Simulation summary

C17H17NO in #4
functional: r²SCAN+rVV10
electron mass parallel to the b-axis: 3.5 m0
effective mass of electrons at an angle of 4° to the crystallographic a axis: 7.6 m0
electron effective mass at 4° from the normal to the ab plane: 21 m0

NaLi2AsS4 in I-42m
functional: DFT-r2SCAN
in-plane (ab) electron effective mass: 0.73 m0
me*[001]: 0.57 m0

Si5H8Cl4 in #82
functional: r²SCAN+rVV10
in-plane (ab) electron effective mass: 0.62 m0
me*[001]: 0.56 m0

Ca3Ga2P4 in #15
functional: DFT-r2SCAN
electron mass parallel to the b-axis: 0.59 m0
effective mass of electrons at an angle of 3° to the crystallographic a axis: 0.59 m0
electron effective mass at 3° from the normal to the ab plane: 1.1 m0

TaTe2Cl6 in #2
functional: r²SCAN+rVV10
effective mass of electrons at an angle of 5° to the crystallographic a axis: 0.56 m0
me* at 5° from b: 1.9 m0

NaLiPdO2 in #44
functional: DFT-r2SCAN
effective electron mass in the a direction: 0.67 m0
me*[001]: 1.2 m0
electron mass parallel to the b-axis: 4.0 m0

Sr2SnBiAs in #11
functional: r²SCAN+rVV10
electron mass parallel to the b-axis: 0.079 m0
me*[001]: 0.20 m0
me* (⊥ bc): 0.75 m0

Ra2NpS4 in #55
functional: r²SCAN+rVV10
me*[001]: 4.4 m0
electron mass parallel to the b-axis: 18 m0
effective electron mass in the a direction: 27 m0